NaSr3Bi3WO12 (P1) by DFT-r2SCAN → density 7.07 g/cm³, energy above competing phases 45 meV/atom, cohesive energy 4.89 eV/atom
Al₅InSc₂ (P4/mmm) by DFT-r2SCAN → density 3.93 g/cm³, energy above competing phases 32 meV/atom, cohesive energy 3.99 eV/atom, states at Fermi level 0.31 per eV per atom
FeMn₃As₂ (P4mm) by DFT-r2SCAN → density 6.73 g/cm³, cohesive energy 3.56 eV/atom, states at Fermi level 0.499 per eV per atom
LuBiB₁₅C₁₁N₁₅H₂₆Te₃ (P1) by r2SCAN+rVV10 → density 2.94 g/cm³, energy above competing phases 21 meV/atom, cohesive energy 5.27 eV/atom
wurtzite HgSe (P63mc) by r2SCAN+D4 → density 7.94 g/cm³, states at Fermi level 0.006 per eV per atom [experiment: HgSe (sphalerite, F-43m): density 8.25 g/cm³]
Cd₂GeSiAs₂P₂ (P1) by DFT-r2SCAN → density 4.82 g/cm³, energy above competing phases 20 meV/atom, cohesive energy 3.10 eV/atom
1T-TaS₂ by vdW-DF3-opt2 → density 7.15 g/cm³, energy above competing phases 20 meV/atom, states at Fermi level 0.50 per eV per atom [experiment: density 7.16 g/cm³ (1s, x-ray)]
TaLaO₄ (P2₁/c) by DFT-r2SCAN → density 7.75 g/cm³
KBa₂CoO₆ (Ibam) by r2SCAN+U → density 4.68 g/cm³
MoSiP₂S (P3m1) by r2SCAN+rVV10 → density 3.95 g/cm³, energy above competing phases 70 meV/atom, cohesive energy 4.71 eV/atom
ZrRu₂Ge (Fm3̄m) by r2SCAN+rVV10 → density 10.07 g/cm³, energy above competing phases -22 meV/atom, cohesive energy 6.53 eV/atom
Sn₂Bi₄Pb₅Te₁₁Se₂ (P1̄) by DFT-r2SCAN → density 7.13 g/cm³, energy above competing phases 36 meV/atom, cohesive energy 2.85 eV/atom
Ta2Se (P4/mmm) by DFT-r2SCAN → density 12.38 g/cm³, energy above competing phases 25 meV/atom, cohesive energy 6.65 eV/atom, states at Fermi level 0.56 per eV per atom
TiMgCs₃Br₉ (P6₃22) by DFT-r2SCAN → density 4.10 g/cm³, energy above competing phases 14 meV/atom, cohesive energy 3.25 eV/atom
PrRbSe₄ (C2) by r2SCAN+rVV10 → density 4.86 g/cm³, energy above competing phases 43 meV/atom
Co4Si7P (P-43m) by DFT-r2SCAN → density 5.16 g/cm³, energy above competing phases 24 meV/atom, cohesive energy 4.97 eV/atom, states at Fermi level 0.27 per eV per atom
rhombohedral FeF3 (R-3c) by r2SCAN+U → density 3.66 g/cm³, energy above competing phases -275 meV/atom [experiment: density 3.52 g/cm³ (D0_12)]
Mo₃Y₂O₁₂ (P1̄) by DFT-r2SCAN → density 4.76 g/cm³, energy above competing phases 8 meV/atom, cohesive energy 6.21 eV/atom [experiment: Mo3Y2O12 (tetragonal, P-421m): density 4.79 g/cm³]
Ti₅C₄H (P3m1) by DFT-r2SCAN → density 4.69 g/cm³, energy above competing phases 38 meV/atom, cohesive energy 6.55 eV/atom, states at Fermi level 0.28 per eV per atom
InRaO₃ (Pm3̄m) by DFT-r2SCAN → density 8.25 g/cm³, energy above competing phases 119 meV/atom, cohesive energy 4.43 eV/atom, states at Fermi level 0.71 per eV per atom
Mo₃O₈F₂ (P1) by DFT-r2SCAN → density 4.46 g/cm³, energy above competing phases 26 meV/atom, cohesive energy 5.36 eV/atom
Cd₃MgSe₄ (P4̄3m) by r2SCAN+rVV10 → density 5.06 g/cm³, energy above competing phases 8 meV/atom, cohesive energy 2.98 eV/atom
Ge3TeSe2 (Pnma) by r2SCAN+rVV10 → density 5.51 g/cm³, energy above competing phases 52 meV/atom, cohesive energy 3.48 eV/atom
Ta₂Hf₂O₉ (C2/c) by DFT-r2SCAN → density 8.97 g/cm³, energy above competing phases 19 meV/atom, cohesive energy 7.57 eV/atom